Computed values

compound	space group	theory	remark	ΔEf [eV atom⁻¹]
GaIn2BSbP3	Pmm2	r2SCAN-L	doubtful: it includes the strain energy of another functional's geometry	-0.1
SnCd4SSe4	R3m	LDA	-	-0.5
Ta4AsP7	P1	MACE-MPA-0 (machine-learned potential)	-	-0.6
AuCu4InSn2 intermetallic	Pmm2	MS-B86bl	doubtful: it includes the strain energy of another functional's geometry	0.0
BaSrZn intermetallic	P4/mmm	HSE06	doubtful: it includes the strain energy of another functional's geometry	-0.1
Cr3WSb8 (chromium tungsten antimonide)	P422	MACE-MPA-0 (machine-learned potential)	-	0.2
Ba2GaSn intermetallic	Amm2	MS-PBEl	doubtful: it includes the strain energy of another functional's geometry	-0.6
Be2Cs2Br3Cl3	P1	r2SCAN+D4	doubtful: it includes the strain energy of another functional's geometry	-1.9
Sr6SeSTe4	C2/m	PBEsol	-	-1.9
IrSiGe	Pmn2_1	HSE06	-	-0.4
Sr2IrZn intermetallic	R3m	HSE06	-	-0.3
PdGa5 intermetallic	P-62m	LDA	-	-0.1
AlBAs2	Pmn2_1	RPA@r2SCAN	-	-0.2
NbVN (niobium vanadium nitride)	P4/nmm	SevenNet-l3i5 (machine-learned potential)	-	-0.9
ScPtP (scandium platinum phosphide)	F-43m	RPA@r2SCAN	-	-1.1
MgTl2ZnF6 (magnesium thallium zinc fluoride)	Fm-3m	PET-MAD-S 1.6 (machine-learned potential)	-	-2.7